When AlRh2Nb2Sb (I-42d, tetragonal) is calculated with PET-OMAD-S (machine-learned potential) (remark: without LO-TO splitting), the highest zone-center phonon frequency is 326 cm-1.

We ran MN12-SX on SeTe (C2/m, monoclinic) (under biaxial strain of +2% in the (001) plane, other dimensions fixed) and found that its density of states within about 0.2 eV of the Fermi level is 0.238 states/eV per atom and its mean Fermi velocity is 8.598 10⁵ m/s.

When Sn2In3AlMn6Zr (P-6m2, hexagonal) (ferromagnetic) is calculated with optB88-vdW, the calculated band gap is 0.00 eV.

When InNbTaC (P-3m1, trigonal) is calculated with MACE-MPA-0 (machine-learned potential), the shear modulus (Hill average) is 82.99 GPa, the Young's modulus (Hill average) is 213.8 GPa, the elastic constant C11 is 294.0 GPa, the elastic constant C12 is 107.4 GPa, the elastic constant C13 is 109.6 GPa and the elastic constant C33 is 270.8 GPa.

We ran mBJ on MgSrO4 (C2, monoclinic) and found that its calculated smallest direct gap is 5.757 eV.

We ran PBEsol on Nb3Si5C8 (P3m1) (at 6 GPa) and found that its density of states within about 0.4 eV of the Fermi level is 0.350 states/eV per atom.

When ordered CdPbS0.5SeTe0.5 (Amm2, orthorhombic) is calculated with OFR2 (remark: doubtful), the mean electron effective mass is 0.36 m_e.

When C4H21NO6 (P21/m) (at 1 GPa) is calculated with r2SCAN+D3(BJ), the density is 1.296 g/cm³, the mean distance to the nearest neighbour is 1.030 Å, the shortest distance from O to its first shell of neighbours is 0.984 Å and the longest distance from O to its first shell of neighbours is 1.034 Å.